Within r2SCAN, ZnCo2Te4 (#227) is found to have an E_form of -0.2 eV/atom.
Within r2SCAN, BaAgAuGe2 (I-4m2) is found to have an E_form of -0.4 eV/atom.
TiMn2Ga3 (#65) was studied in r2SCAN, where its fractional change in magnetic moment per fractional change in volume equals 0.80 and its bulk modulus equals 99.4 GPa.
Cs2TlIn3F12 (#166) was studied in r2SCAN, where its mean Bader basin volume V_Bader of Cs equals 40.1 Å^3, its mean Bader basin volume V_Bader of Tl equals 28.6 Å^3, its mean Bader basin volume V_Bader of In equals 11.2 Å^3 and its mean Bader basin volume V_Bader of F equals 17.1 Å^3.
Ni12Ga3As (P4/mmm) was studied in r2SCAN (remark: metallic, and in good metals electrons carry most of the heat), where its Pugh ratio (K/G) equals 2.09, its speed of sound (longitudinal) equals 6.00 km s⁻¹, its transverse elastic wave velocity v_t equals 3.24 km s⁻¹, its average acoustic velocity equals 3.62 km s⁻¹, its Debye temperature equals 483 K and its minimum lattice thermal conductivity κ_min equals 1.4 W m⁻¹ K⁻¹.
BaPdIn2Si (#107) was studied in r2SCAN, where its principal EFG component V_zz at the Ba site equals 8.26 ×10²¹ V/m², its η_Q(Ba) equals 0.00, its Ba quadrupolar coupling constant C_Q (absolute value) equals 47.1 MHz, its position of the highest-frequency peak in the barium NQR spectrum equals 23.6 MHz, its principal EFG component V_zz at the Pd site equals -4.30 ×10²¹ V/m² and its η_Q(Pd) equals 0.00.
Ba3CaZn2 (#123) was studied in r2SCAN, where its modulus of elasticity in shear equals 11.6 GPa, its modulus of elasticity equals 28.3 GPa, its Poisson's ratio (μ) equals 0.22, its crystal density equals 4.00 g/cc, its bulk modulus equals 16.9 GPa and its universal anisotropic index equals 0.08.
Fe5NiIr4 (#123) was studied in r2SCAN, where its bare plasma frequency ω_pl equals 3.53 eV, its root mean square (RMS) electron velocity on the Fermi surface equals 4.09 ×10⁵ m/s, its resistivity–mean free path product (ρλ) equals 17.4 ×10⁻¹⁶ Ω m², its min. plasma freq. equals 3.36 eV, its largest principal plasma frequency equals 3.62 eV and its resistivity × MFP along the best axis equals 16.8 ×10⁻¹⁶ Ω m².
K2Cu(C2O4)2·4H2O (#14) was studied in r²SCAN+rVV10, where its minimum hydrogen–oxygen bond distance d_min equals 0.97 angstrom, its minimum carbon–oxygen bond distance d_min equals 1.23 angstrom, its minimum copper–oxygen bond distance d_min equals 1.93 angstrom and its minimum potassium–oxygen bond distance d_min equals 2.72 angstrom.
Zr5Mn4Fe (P4/mmm) was studied in r2SCAN, where its bare plasma frequency ω_pl equals 4.73 eV, its root mean square (RMS) electron velocity on the Fermi surface equals 4.11 ×10⁵ m/s, its resistivity–mean free path product (ρλ) equals 9.69 ×10⁻¹⁶ Ω m², its min. plasma freq. equals 3.63 eV, its largest principal plasma frequency equals 5.20 eV and its resistivity × MFP along the best axis equals 7.93 ×10⁻¹⁶ Ω m².
Y6Ge2BiTe3 (#12) was studied in r²SCAN+rVV10, where its ε_2^inter(3 eV) equals 9.1 and its ε_2^inter(5 eV) equals 10.
LaGa2 (#191) was studied in r2SCAN, where its La-5d N(E_F) per eV per La atom equals 0.86, its La-4f N(E_F) per eV per La atom equals 0.060, its Ga-4s N(E_F) per eV per Ga atom equals 0.008 and its Ga-4p N(E_F) per eV per Ga atom equals 0.20.
ScFe4B2 (#65) was studied in r2SCAN, where its mean Bader effective charge Q_B of Sc equals 1.61 e, its mean Bader effective charge Q_B of Fe equals 0.04 e and its mean Bader effective charge Q_B of B equals -0.88 e.
Zr3RhAl3Si2 (P-62m) was studied in r2SCAN, where its V/N equals 17 Å3/atom.
C19H14Cl2N2O (#2) was studied in r²SCAN+rVV10, where its convex hull distance ΔE_hull equals 275 meV per atom, its cohesive energy equals 5.18 eV/atom and its crystal density equals 1.55 g/cc.
Within r2SCAN, Na2SrPuO4 (P2/m) is found to have a minimum plutonium–oxygen bond distance d_min of 2.16 angstrom, a minimum strontium–oxygen bond distance d_min of 2.47 angstrom and a minimum sodium–oxygen bond distance d_min of 2.48 angstrom.